Calculated properties

We ran r²SCAN with HSE06 band edges on a-ZrO2 with an AlSc metal gate (remark: a learned potential made the glass; doubtful) and found that its hole barrier is 4.23 eV.
We ran r2SCAN on a Mg/Ge (110) stack and found that its interface energy is 0.202 J/m².
When hexagonal Ti (0001)/rhombohedral CsICl2 (01-12) is calculated with r²SCAN+rVV10, the shortest distance across is 2.43 Å and the interface dipole is -0.799 eV.
We ran r²SCAN with HSE06 band edges on a W5Si3/Si (111) stack and found that its electron barrier is 0.449 eV and its hole barrier is 0.670 eV.
When a film of cubic Mo3Ga (100) on orthorhombic GeAsSe (001) is calculated with r²SCAN+rVV10 with HSE06 band edges (remark: this method failed a lab check: a barrier's change between two metals on one substrate), the electron barrier is 1.37 eV and the hole barrier is 0.906 eV.
When AlAs0.25P0.75/Al0.75Ga0.25As0.5P0.5 on GaAs(001) is calculated with HSE06+SOC, the electron barrier from the first layer into the second is 0.243 eV, the hole barrier from the first layer into the second is -0.214 eV, the calculated first layer's gap is 1.87 eV and the calculated second layer's gap is 1.90 eV.
When orthorhombic AlGaN2 (010) [wurtzite (10-10)]/orthorhombic Sr3As4 (010), lattice match 2 is calculated with r²SCAN+rVV10, the work of separation is 1.20 J/m², the shortest distance across is 2.49 Å and the interface dipole is 1.51 eV.
We ran r²SCAN+rVV10 on body-centered cubic Nb (110)/cubic Na2Se (111), lattice match 2 and found that its shortest distance across is 2.68 Å and its interface dipole is 2.43 eV.
When trigonal MgBr2 (0001)/cubic GaAs (110), lattice match 3 is calculated with r²SCAN+rVV10, the work of separation is 0.163 J/m², the shortest distance across is 3.59 Å and the interface dipole is -0.0806 eV.
When orthorhombic GeSe (001)/spinel MgSc2S4 (110) is calculated with r²SCAN+rVV10, the work of separation is 0.522 J/m², the shortest distance across is 2.27 Å and the interface dipole is -0.144 eV.
When a HfN/GaSb (110) stack is calculated with r²SCAN with HSE06 band edges (remark: this method failed a lab check: a barrier's change between two contacts on one III–V crystal; this method failed a lab check: a barrier's change between two nitrides or other such compounds on Si or Ge), the electron barrier is 0.623 eV and the hole barrier is -0.0858 eV.
We ran r²SCAN+rVV10 with HSE06 band edges on 1L-In2Se3-oct/1L-MoTe2 (remark: unreliable, as it has next to no gap) and found that its electron barrier from the lower sheet into the upper is -1.15 eV.
We ran r²SCAN+rVV10 on P63/mmc Cr2AlC(0001) on I-42m Cu2CdSnTe4(101) and found that its shortest distance across is 2.54 Å and its interface dipole is -0.552 eV.
When cubic MgSe (100)/cubic La2O3 (110) is calculated with r²SCAN+rVV10, the work of separation is 0.798 J/m², the shortest distance across is 1.92 Å and the interface dipole is 1.79 eV.
We ran HSE06+SOC on an InP/Ga0.5625In0.4375As heterostructure on a (110) InP substrate and found that its electron barrier from the first layer into the second is -0.323 eV, its hole barrier from the first layer into the second is -0.460 eV, its calculated first layer's gap is 1.38 eV and its calculated second layer's gap is 0.601 eV.
We ran r²SCAN+rVV10 with HSE06 band edges on tetragonal AlGaAs2 (100) [zincblende (110)] on cubic Li2S (110) and found that its valence offset (film less substrate) is 2.32 eV and its conduction offset (film less substrate) is -0.254 eV.
When tetragonal HfSiS (001)/chalcopyrite-type ZnSnSb2 (110) is calculated with r²SCAN+rVV10, the shortest distance across is 2.73 Å and the interface dipole is 0.177 eV.
We ran r²SCAN+rVV10 with HSE06 band edges on rock-salt NiO (100) on cubic perovskite RbGeI3 (100) and found that its valence offset (film less substrate) is -2.69 eV and its conduction offset (film less substrate) is 1.58 eV.
When Ca2LaAu3 in P21/m is calculated with r2SCAN, the shear modulus is 21 GPa and the Young's modulus is 56 GPa.
We ran r²SCAN with HSE06 band edges on a-SiO2 with a Bi3Pt metal gate (remark: a learned potential made the glass; doubtful) and found that its hole barrier is 5.27 eV.
We ran r2SCAN on Ge1 S4 Zn2 in I-4 and found that its formation energy is -0.71 eV/atom.
We ran r2SCAN on Ca1 Hf1 O7 Si2 in C2 and found that its density is 4.74 g/cm³, its energy above competing phases is 1 meV/atom and its cohesive energy is 6.80 eV/atom.
When R-3m KYS2(10-14) on F-43m SiGe(110) is calculated with r²SCAN+rVV10, the work of separation is 0.680 J/m², the shortest distance across is 2.26 Å and the interface dipole is -1.81 eV.
When phosphorene on ZrSeS is calculated with r²SCAN+rVV10, the binding energy is 16.1 meV/Å², the spacing is 3.38 Å and the interface dipole is -0.0920 eV.
When a Ge0.90625Si0.09375/In0.0625Al0.9375As0.3125P0.6875 heterostructure on a (110) GaAs substrate is calculated with HSE06+SOC (remark: this method failed a lab check: barrier for electrons), the electron barrier from the first layer into the second is -0.109 eV.
When face-centered cubic Pt (100)/tetragonal Mo2B (001) is calculated with r²SCAN+rVV10, the work of separation is 6.46 J/m², the shortest distance across is 2.63 Å and the contact potential is 0.874 eV.
When Cmcm V2B3(010) on Pm-3m FeCo(110) is calculated with r²SCAN+rVV10, the work of separation is 4.65 J/m², the shortest distance across is 2.29 Å and the contact potential is -0.738 eV.
We ran HSE06 with r²SCAN's spin-orbit shift on 1L-W0.5Mo0.5Se2/1L-WSTe and found that its calculated lower sheet's gap is 1.65 eV and its calculated upper sheet's gap is 1.76 eV.
We ran r²SCAN+rVV10 on PuBr3-type DyCl3 (021)/cubic Si (111), lattice match 2 and found that its shortest distance across is 2.23 Å.
We ran r²SCAN+rVV10 with HSE06 band edges on orthorhombic SnS (100) on cubic BaSnO3 (110) and found that its valence offset (film less substrate) is 2.22 eV and its conduction offset (film less substrate) is 0.862 eV.
When tetragonal WO3 (001)/orthorhombic BaAu2P4 (001) is calculated with r²SCAN+rVV10, the shortest distance across is 1.59 Å.
When 1L-PtTe2 supported on Pb (111) is calculated with r²SCAN+rVV10 with HSE06 band edges (remark: this method failed a lab check: a barrier's change between two contacts, against spectra), the electron barrier is 0.615 eV and the hole barrier is 0.0361 eV.